DFT results

When trigonal AlSiP (space group P3m1) is calculated with AFQMC on cohesion (against r2SCAN), the auxiliary-field quantum Monte Carlo correction to the cohesive energy is 0.09 eV per atom.

We ran AFQMC on cohesion (against r2SCAN) on Cu2InGaS4 (space group I-42m) and found that its auxiliary-field quantum Monte Carlo correction to the cohesive energy is 0.05 eV per atom.

When AlSiCN (space group Pna21) is calculated with AFQMC on cohesion (against r2SCAN), the auxiliary-field quantum Monte Carlo correction to the cohesive energy is 0.04 eV per atom.

When B3 beryllium monosulfide is calculated with AFQMC on cohesion (against r2SCAN), the auxiliary-field quantum Monte Carlo correction to the cohesive energy is -0.02 eV per atom.

We ran AFQMC on cohesion (against r2SCAN) on Li2O (space group Fm-3m) and found that its auxiliary-field quantum Monte Carlo correction to the cohesive energy is 0.05 eV per atom.

We ran AFQMC on cohesion (against r2SCAN) on monoclinic scandium titanium oxide (Sc2Ti2O7) (space group C2/m) and found that its auxiliary-field quantum Monte Carlo correction to the cohesive energy is -0.12 eV per atom.

We ran AFQMC on cohesion (against r2SCAN) on triclinic gold aluminum oxide (Au3AlO4) (space group P-1) and found that its auxiliary-field quantum Monte Carlo correction to the cohesive energy is -0.07 eV per atom.

When orthorhombic Si3PCl (space group Pmn2_1) is calculated with AFQMC on cohesion (against r2SCAN+rVV10), the auxiliary-field quantum Monte Carlo correction to the cohesive energy is -0.03 eV per atom.

When tetragonal magnesium zirconium nitride (MgZrN2) (space group I4_1/amd) is calculated with AFQMC on cohesion (against r2SCAN), the auxiliary-field quantum Monte Carlo correction to the cohesive energy is 0.07 eV per atom.

We ran AFQMC on cohesion (against r2SCAN) on Ge2MoO7 (space group C2) and found that its auxiliary-field quantum Monte Carlo correction to the cohesive energy is -0.02 eV per atom.

When tetragonal LiCuMgSiS4 (space group I-4) is calculated with AFQMC on cohesion (against r2SCAN), the auxiliary-field quantum Monte Carlo correction to the cohesive energy is 0.05 eV per atom.

We ran AFQMC on cohesion (against r2SCAN) on Li2SiTeO6 (space group R3) and found that its auxiliary-field quantum Monte Carlo correction to the cohesive energy is 0.01 eV per atom.

When wurtzite indium monophosphide is calculated with AFQMC on cohesion (against r2SCAN+rVV10), the auxiliary-field quantum Monte Carlo correction to the cohesive energy is -0.04 eV per atom.

We ran AFQMC on cohesion (against r2SCAN) on BeCN2 (space group Pna21) and found that its auxiliary-field quantum Monte Carlo correction to the cohesive energy is -0.03 eV per atom.

We ran AFQMC on cohesion (against r2SCAN) on monoclinic Li3C2Br (space group Cm) and found that its auxiliary-field quantum Monte Carlo correction to the cohesive energy is 0.06 eV per atom.

When tetragonal barium zirconium nitride (BaZrN2) (space group P4/nmm) is calculated with AFQMC on cohesion (against r2SCAN), the auxiliary-field quantum Monte Carlo correction to the cohesive energy is 0.01 eV per atom.

We ran AFQMC on cohesion (against r2SCAN) on cubic perovskite barium zirconium oxide and found that its auxiliary-field quantum Monte Carlo correction to the cohesive energy is 0.04 eV per atom.

We ran AFQMC on cohesion (against r2SCAN) on tetragonal ordered Sr0.2Ca0.8O (space group I4/m) and found that its auxiliary-field quantum Monte Carlo correction to the cohesive energy is -0.15 eV per atom.

When triclinic Rb2Se2O7 (space group P1) is calculated with AFQMC on cohesion (against r2SCAN), the auxiliary-field quantum Monte Carlo correction to the cohesive energy is 0.01 eV per atom.

When tetragonal Be2O(CN2) (space group P-4m2) is calculated with AFQMC on cohesion (against r2SCAN), the auxiliary-field quantum Monte Carlo correction to the cohesive energy is -0.11 eV per atom.

We ran AFQMC on cohesion (against r2SCAN) on RbAlSiTe4 (space group I222) and found that its auxiliary-field quantum Monte Carlo correction to the cohesive energy is 0.06 eV per atom.

When monoclinic GeBO3 (space group Cm) is calculated with AFQMC on cohesion (against r2SCAN), the auxiliary-field quantum Monte Carlo correction to the cohesive energy is -0.03 eV per atom.

We ran AFQMC on cohesion (against r2SCAN) on monoclinic CuAl2PN4 (space group Pc) and found that its auxiliary-field quantum Monte Carlo correction to the cohesive energy is 0.02 eV per atom.

We ran AFQMC on cohesion (against r2SCAN) on tetragonal ordered Sr0.5Ca0.5S (space group I4_1/amd) and found that its auxiliary-field quantum Monte Carlo correction to the cohesive energy is -0.06 eV per atom.

We ran AFQMC on cohesion (against r2SCAN+rVV10) on B3 aluminum monophosphide and found that its auxiliary-field quantum Monte Carlo correction to the cohesive energy is -0.05 eV per atom.

When trigonal calcium zinc fluoride (CaZn2F6) (space group P-31m) is calculated with AFQMC on cohesion (against r2SCAN), the auxiliary-field quantum Monte Carlo correction to the cohesive energy is -0.07 eV per atom.

When tetragonal Zn2InAsN4 (space group I-42m) is calculated with AFQMC on cohesion (against r2SCAN), the auxiliary-field quantum Monte Carlo correction to the cohesive energy is 0.08 eV per atom.

When MgSb2O6 (space group P42/mnm) is calculated with AFQMC on cohesion (against r2SCAN), the auxiliary-field quantum Monte Carlo correction to the cohesive energy is -0.05 eV per atom.

When rhombohedral MgMo2O7 (magnesium dimolybdate) (space group R-3) is calculated with AFQMC on cohesion (against r2SCAN), the auxiliary-field quantum Monte Carlo correction to the cohesive energy is -0.04 eV per atom.

When half-Heusler LiMgP is calculated with AFQMC on cohesion (against r2SCAN), the auxiliary-field quantum Monte Carlo correction to the cohesive energy is 0.02 eV per atom.

When orthorhombic B5O3N3 (space group Ama2) is calculated with AFQMC on cohesion (against r2SCAN), the auxiliary-field quantum Monte Carlo correction to the cohesive energy is -0.09 eV per atom.

When trigonal sodium lithium strontium sulfide (NaLi3Sr2S4) (space group P3m1) is calculated with AFQMC on cohesion (against r2SCAN+rVV10), the auxiliary-field quantum Monte Carlo correction to the cohesive energy is -0.10 eV per atom.